Calculated properties

1. dissociative ionization of gaseous AsHF into AsH + F⁺ + 2 e⁻ by electron impact: CCSD(T)//ωB97X-D3(BJ) (remark: not checked against measurements) thermochemical threshold at 0 K 21.50 eV
2. SiHN(C(CH3)(NCH(CH3)2))(CH(CH3)2)* → iPr-amd* + SiH* on the Si-terminated CoSi2(111) surface, iPr-amd: N,N'-diisopropylacetamidinate: harmonic transition-state theory on r2SCAN+rVV10//rev-vdW-DF2 (remark: the same calculation in rev-vdW-DF2 missed its lab check on barriers) decadic logarithm of the forward rate coefficient in s⁻¹ at 200 °C 1.6, decadic logarithm of the forward rate coefficient in s⁻¹ at 300 °C 3.6, decadic logarithm of the forward rate coefficient in s⁻¹ at 400 °C 5.0, log10 of the reverse rate constant in s⁻¹ at 300 °C, per site at unit coverages 0.2
3. perovskite-phase CaTiO3 with 1 gallium substituted for titanium and 1 hydrogen interstitial for every 8 formula units, stress-free P1 cell, most stable ordering found, pseudocubic frame with a ≤ b ≤ c, single-domain state at 0 K, strain held fixed: r2SCAN+rVV10 with PBEsol's Born charges and ε∞ (remark: this method missed its lab check; the cell is polar, so this may be a frozen ferroelectric's response; r2SCAN+rVV10 overestimates undoped CaTiO3's permittivity) ⟨εs⟩ 149, static dielectric constant along a 93.0, static relative permittivity along the b axis 144, c-axis static dielectric constant 208
4. hexagonal lanthanum oxide (P-3m1, No. 164), point defect F_{O}, charge 0, spin 1/2, on the O site with 6 La at a mean 2.73 Å, about C3v symmetry, nucleus: La with 7 O at 2.31 to 2.76 Å, 3.97 Å from the atom with the most spin, mean of 3 alike: DFT-HSE06 (remark: hardly checked against measurements for such a metal; this charge is never the stable one; the defect's images may have set the spin's place; the orbital term is left out, and may be large; the isotropic part lacks core polarization) A_iso(¹³⁹La) 14.4 MHz, b(¹³⁹La) (A∥ = a_iso + 2b) 0.30 MHz
5. N-for-O substitution in the TaN(001)/a-SiO2/TaN(001) stack (excess O: 4.0 nm⁻²), 2.3 Å from the outermost atomic plane of the electrode at interface 1, coordinated by 1 Si and 1 Ta, 8.0×10¹³ cm⁻²: DFT-r2SCAN (remark: one site in one model; only its sign was checked against measurements) change in n-type Schottky barrier height, ΔSBH_n (positive with rising EWF) -0.02 eV
6. CH2OH(ads) on Ir(211): rev-vdW-DF2 (remark: some starts fell apart, so it may be short-lived) total net Bader charge summed over the adsorbate atoms -0.06 e, work function change upon adsorption at one adsorbate per 1.09 nm² -0.43 eV, wavenumber of the stiffest harmonic adsorbate mode 3457 1/cm
7. the reaction Al(CH3)F2* → Al(CH3)F* + F* on W(110): harmonic transition-state theory on r2SCAN+rVV10//rev-vdW-DF2 (remark: the same calculation in rev-vdW-DF2 missed its lab check on barriers) decadic logarithm of the forward rate coefficient in s⁻¹ at 200 °C 5.9, decadic logarithm of the forward rate coefficient in s⁻¹ at 300 °C 7.1, decadic logarithm of the forward rate coefficient in s⁻¹ at 400 °C 8.1, log10 of the reverse rate constant in s⁻¹ at 300 °C, per site at unit coverages 10.8, log10 of the fraction of gas-phase collisions with the surface that lead to reaction at 300 °C 0.0
8. aqueous Si–N bond cleavage in SiF3-N(SiH3)2 (Si3N4 cluster model) by H2O with the assistance of HF, 3 additional explicit water molecules, 1 M etchant, associative pathway, not the lowest path found: r2SCAN-D4/SMD//B3LYP-D4 (remark: this method missed its lab check; a structure keeps a stray imaginary mode; ωB97M-V's Si-N barriers are far below those from measured etch rates) overall free-energy barrier ΔG‡ (25 °C, largest climb from the reactants or any earlier minimum) 69.6 kJ mol⁻¹
9. gaseous SiF3I, name: trifluoroiodosilane: binary-encounter-Bethe (BEB) theory on Hartree-Fock orbitals with an ωB97M-V threshold (remark: not checked against measurements) electron-impact total ionization cross section (TICS) at 100 eV 9.10 Å², electron-impact total ionization cross section (TICS) at 200 eV 7.58 Å², electron-impact total ionization cross section (TICS) at 500 eV 4.68 Å², electron-impact total ionization cross section (TICS) at 1000 eV 2.90 Å²
10. bare Ru(0001), F atom (in F5W; bonded to W, and to Ru of the surface; F-W 2.04 Å, F-surface Ru 2.27 Å; one of 2 alike) of the adsorbed product of the step WF6 → WF5* + F*, coverage 0.99 per nm²: PBEsol ΔSCF on r2SCAN+rVV10 geometries (remark: not checked against measurements; the product may have lower forms) ΔEB(F 1s) relative to W-bonded F in WF6 gas with the surface's pre-adsorption work function added -4.45 eV
11. wurtzite AlN containing 8.33 at.% chromium relative to total cations, relaxed lattice parameters and positions (zero stress), one Al44Cr4N48 SQS, no configurational averaging: DFT (LDA) (remark: not checked against measurements) cell length a 3.102 Å, cell parameter c 4.937 Å
12. layered hexagonal (held flat) GaN with B on 16.7% of the cation sites, clamped to the wurtzite phase's (0001) plane at +3% biaxial strain, one quasi-random Ga40B8N48 cell: r2SCAN+rVV10 (remark: not checked against measurements) energy referenced to the wurtzite film 364.1 meV per formula unit